DFT results

Q: What does HSE06 give for Ba2Sr3Nb4O15 (P3m1)?
A: The theoretical density is 5.815 g/cm^3, the avg. NN distance rNN is 2.060 Å, the lattice constant a is 5.709 Å, the lattice parameter c is 11.63 Å, the average bond length from Ba to its 12 closest atoms is 2.872 Å and the average bond length from Sr to its 12 closest atoms is 2.867 Å.

Q: What does HSE06 give for AgGaSSe (Pc, No. 7)?
A: The theoretical density is 5.106 g/cm^3, the avg. NN distance rNN is 2.389 Å, the lattice constant a is 6.647 Å, the length of lattice vector b is 6.847 Å, the lattice parameter c is 10.53 Å and the lattice parameter β (conventional cell) is 128.4 degrees.

Task: estimate the r2SCAN result for Cu4NiPt3Sc4Sn4 (P-43m, No. 215).
Answer: theoretical density 9.672 g/cm^3, avg. NN distance rNN 2.754 Å, lattice constant a 6.436 Å, average bond length from Pt to its 8 closest atoms 2.805 Å and average bond length from Ni to its 8 closest atoms 2.734 Å

Q: What does r2SCAN give for the Y-Zn compound Y2Zn3 (Cmcm, No. 63)?
A: The theoretical density is 5.796 g/cm^3, the avg. NN distance rNN is 2.745 Å, the lattice constant a is 3.672 Å, the length of lattice vector b is 26.55 Å, the lattice parameter c is 4.396 Å and the average bond length from Zn to its 2 closest atoms is 2.558 Å.

Task: estimate the HSE06 result for C2NP3Zn2 (Cc, No. 9).
Answer: theoretical density 2.572 g/cm^3, avg. NN distance rNN 1.641 Å, lattice constant a 5.985 Å, length of lattice vector b 14.30 Å, lattice parameter c 8.176 Å and lattice parameter β (conventional cell) 105.0 degrees

Task: estimate the r2SCAN result for the Li-Al-Cu compound LiAlCu6 (P4/mmm, No. 123).
Answer: theoretical density 7.266 g/cm^3, avg. NN distance rNN 2.540 Å, average bond length from Li to its 12 closest atoms 2.559 Å and average bond length from Al to its 12 closest atoms 2.561 Å

Q: What does rev-vdW-DF2 give for Br3ClGaOTa (P1, No. 1)?
A: The theoretical density is 5.067 g/cm^3, the avg. NN distance rNN is 2.442 Å, the lattice constant a is 6.790 Å, the length of lattice vector b is 7.733 Å, the lattice parameter c is 8.310 Å and the mean nearest-neighbour (NN) separation for chlorine is 2.367 Å.

Task: estimate the r2SCAN result for the Sc-Li-Al-Ga compound Sc4Li2Al3Ga (Amm2, No. 38).
Answer: theoretical density 2.861 g/cm^3, avg. NN distance rNN 2.735 Å, lattice constant a 4.228 Å, length of lattice vector b 9.739 Å, lattice parameter c 9.709 Å and average bond length from Ga to its 9 closest atoms 2.818 Å

Q: What does PBEsol give for AlAs2B2Sb (Cm, No. 8)?
A: The theoretical density is 5.108 g/cm^3, the avg. NN distance rNN is 2.171 Å and the average bond length from Sb to its 2 closest atoms is 2.336 Å.

Task: estimate the PBEsol result for the calcium tin bismuth antimonide Ca4Sn8Bi5Sb3 (Cm, No. 8).
Answer: theoretical density 7.492 g/cm^3, avg. NN distance rNN 3.237 Å, lattice parameter β (conventional cell) 100.5 degrees, average bond length from Bi to its 12 closest atoms 3.491 Å and average bond length from Sb to its 12 closest atoms 3.445 Å

Q: What does r2SCAN give for B2CaCo4Ga2Sr (C2, No. 5)?
A: The theoretical density is 5.825 g/cm^3, the avg. NN distance rNN is 2.247 Å, the lattice constant a is 5.824 Å, the length of lattice vector b is 9.335 Å, the lattice parameter c is 6.212 Å and the lattice parameter β (conventional cell) is 117.7 degrees.

Q: What does PBEsol give for Ba4ZnCd3O4S4 (Cm)?
A: The theoretical density is 5.223 g/cm^3, the avg. NN distance rNN is 2.288 Å, the lattice constant a is 25.42 Å, the length of lattice vector b is 4.151 Å, the lattice parameter c is 7.188 Å and the lattice parameter β (conventional cell) is 106.4 degrees.